Calculated properties

Q: What does ωB97M-V/SMD//B3LYP-D4 give for the second transition state in the aqueous cleavage of the Si-Si bond of SiF-Si at a corner of a ten-atom cage cut from silicon and capped with H, as on a (111) face (a cluster model of silicon) by F⁻ with NH4⁺ (3 further explicit waters, etchant at 1 mol/L, its parts already together, associative path; at this point: Si-O forms and Si-Si breaks)?
A: The intrinsic atomic orbital charge on the central Si is 1.16 e, the intrinsic atomic orbital charge on the leaving Si is -0.34 e and the Si-O Wiberg bond order (forming bond) is 0.04.

Task: estimate the rev-vdW-DF2//r²SCAN+rVV10 result for PH₃ on AlN(10-10) with full NH₂ coverage of the top Al atoms and full H coverage of the top N atoms (one per atom) (molecularly adsorbed at 1.08 per nm²) (remark: not checked against measurements).
Answer: adsorption energy (negative if bound) -0.21 eV

Task: estimate the DFT-r2SCAN result for an O atom (bonded to 2 Ga and 1 Zn; 1.67 Å from the defect) at an O vacancy holding one H (charge -1; as H on metal; the missing O was bonded to 2 Ga and 1 Zn; nearest metals Ga at 1.7 Å, Zn at 1.9 Å, Ga at 2.5 Å, Zn at 3.2 Å and Ga at 3.3 Å) in amorphous In-Ga-Zn-O (In:Ga:Zn = 1:3:6) (remark: such values missed their lab check; a learned potential made the glass; it may ionize in a larger cell; metals trap two of the electrons, and in HSE06 such forms are almost never as stable as charge +1).
Answer: quadrupole coupling C_Q of ¹⁷O 3.32 MHz and field-gradient asymmetry η 0.73

Q: What does HSE06 on r²SCAN geometries give for an O atom (bonded to 1 In, 1 Ga and 1 Zn; 3.91 Å from the defect) at an O vacancy with one H 4.8 Å away (charge -1; as H on metal; the missing O was bonded to 1 In and 2 Zn; the metals nearest to the vacant site are In at 1.4 Å, Zn at 2.0 Å, Zn at 2.5 Å, Zn at 3.1 Å and Zn at 3.3 Å) in amorphous In-Ga-Zn-O (In:Ga:Zn = 1:1:2) (remark: such values missed their lab check; a learned potential made the glass; metals trap two of the electrons, and in HSE06 such forms are almost never as stable as charge +1)?
A: The quadrupole coupling C_Q of ¹⁷O is 5.55 MHz.

Task: estimate the HISS result for a Ga dangling bond back-bonded to three N atoms near the interface of SiO₂ on the polar faces of Al₀.₂₅Ga₀.₇₅N (0.6 Å into the Al0.25Ga0.75N from interface 1, the metal face, (0001), of Al0.25Ga0.75N against SiO2, total charge 0, reaction: among the atoms of Ga• + NH3, a step that breaks N-H and forms Ga-H) (remark: one path at one site in one model; a more direct path may be much lower; not checked against measurements).
Answer: forward barrier 1.46 eV and reverse barrier 0.09 eV

Q: What does r²SCAN+rVV10 give for a shorted capacitor of polar (Pca21) ZrO2 (001) between Ru(0001) electrodes (8 cation planes thick, hcp Ru strained to fit the film, abrupt single-domain model, polarization counted from cubic fluorite, polarized from bottom to top, with one O moved from the film's outermost layer into the electrode at the bottom interface, one per 80 Å², neutral cell, planes counted from the interface that the polarization points away from) (remark: not checked against measurements; the electrode is strained by up to 5.5%)?
A: The out-of-plane polar cation-anion offset in cation plane 2 is 0.31 Å, the out-of-plane polar cation-anion offset in cation plane 3 is 0.32 Å, the out-of-plane polar cation-anion offset in cation plane 4 is 0.32 Å, the out-of-plane polar cation-anion offset in cation plane 5 is 0.33 Å, the out-of-plane polar cation-anion offset in cation plane 6 is 0.33 Å and the out-of-plane polar cation-anion offset in cation plane 7 is 0.35 Å.

Q: What does HSE06 at r²SCAN's lattice give for interstitial H next to interstitial H in cubic Y2O3 (space group Ia-3) (charge 0, C1 symmetry) (remark: the structure may be metastable in r2SCAN)?
A: The bond length H-O (the shortest at the defect) is 0.978 Å, the distance H···O (to the nearest acceptor that the defect's H nearest to O faces) is 1.995 Å and the bond length H-Y (the shortest at the defect) is 2.194 Å.

Q: What does HSE06 on r²SCAN geometries give for an In atom (bonded to 5 O; to 6 O without the defect; 3.56 Å from the defect) at an O vacancy holding two H (charge 0; as two H on metals; the missing O was bonded to 3 In; nearest metals In at 1.9 Å, In at 2.1 Å, In at 2.3 Å, In at 3.1 Å and Ga at 3.4 Å) in amorphous In-Ga-Zn-O (In:Ga:Zn = 2:1:1) (remark: such values missed their lab check, which had only other elements; a learned potential made the glass; the sign means little, as η is near 1)?
A: The quadrupole coupling C_Q of ¹¹⁵In is 149 MHz.

Q: What does HSE06-D3(BJ) give for the band of the antisymmetric Si-C stretch of CH3 bonded to Si (mixed with the rock of CH3 bonded to Si; one mode per cell) at the reacting site after the step O-H* + SiMe3(NMe2) → O-SiMe3* + HNMe2 on (10-10) surface of α-quartz SiO₂ bearing 7.6 vicinal silanols per nm² (lateral cell size 1.3 nm²) (remark: the product may have lower forms)?
A: The mean length of the stretching bonds is 1.854 Å.

Q: What does DFT-HSE06 give for vanadium (V, which isn't a vacancy) on Ti's site in rutile TiO2 (space group P42/mnm) (charge -1, spin 1, about D2h symmetry, nucleus: V with 6 O at 2.00 to 2.01 Å, part of the defect and with the most spin) (remark: transition-metal guests' couplings missed their lab check; the orbital term is left out, and may be large)?
A: The principal ⁵¹V hyperfine value (smallest in size) is -60.5 MHz, the principal ⁵¹V hyperfine value (middle in size) is -145 MHz, the principal ⁵¹V hyperfine value (largest in size) is -161 MHz and the core-polarization part of the isotropic ⁵¹V hyperfine coupling is -233 MHz.

Q: What does G0W0@ωB97X-D3(BJ)//ωB97X-D3(BJ) give for gaseous MoCl5(hmds) (name: (bis(trimethylsilyl)amido)pentachloromolybdenum) (remark: not checked against measurements)?
A: The binding energy of occupied level 13 (counted from the highest, with levels of like energy grouped) is 13.8 eV, the binding energy of occupied level 14 (counted from the highest, with levels of like energy grouped) is 13.9 eV, the binding energy of occupied level 15 (counted from the highest, with levels of like energy grouped) is 14.2 eV, the binding energy of occupied level 16 (counted from the highest, with levels of like energy grouped) is 14.6 eV, the binding energy of occupied level 17 (counted from the highest, with levels of like energy grouped) is 15.0 eV and the binding energy of occupied level 18 (counted from the highest, with levels of like energy grouped) is 15.3 eV.

Task: estimate the r²SCAN-D4/SMD//B3LYP-D4 result for Si–Si cleavage through NH₃-assisted water attack on SiH(OH)₂-SiH₃ (a molecular model of silicon) in aqueous solution (1 M etchant, 3 more waters treated explicitly, associative channel, distinct from the lowest-lying path found) (remark: this method missed its lab check).
Answer: Gibbs energy barrier at 25 °C (largest rise from the reactants or any minimum reached first) 46.4 kJ/mol